Simulation summary

* BeZnSeTe [Pmm2]: GW (G0W0@HSE06) computed smallest direct gap 2.782 eV
* 1T-PtS2: TASK computed smallest direct gap 1.362 eV
* hexagonal CdSe, under uniaxial strain of +2.4% in the [1-100] direction: DFT-PBEsol computed smallest direct gap 0.476 eV; vs observed: unstrained CdSe (wurtzite, P63mc): band gap 1.73 eV
* C5H4N2S2 [P2_1/m]: rVV10 computed smallest direct gap 0.449 eV